DFT results

formula	symmetry	system	theory	density of states within about 0.2 eV of the Fermi level [states/eV per atom]
Ru-Ir compound Ru5Ir4	I4/mmm, tetragonal	(100) facet, 8.0 Å thin film	r2SCAN	1.276